Simulation summary

Calculations on Ir(CH2CHCH2)3 adsorbed on CH2CHCH2-precovered Ir(111) with 1.9 CH2CHCH2 per nm² (lateral cell area: 1.61 nm²) with rev-vdW-DF2 yield a minimum bond length from adsorbed-species carbon to surface iridium of 2.07 Å, a largest Ir-C bond length inside the adsorbate of 2.44 Å, a longest carbon-carbon bond length in the adsorbate of 1.49 Å, an Ir–H bond length in the adsorbate of 1.88 Å and a C–H bond length in the adsorbate of 1.22 Å.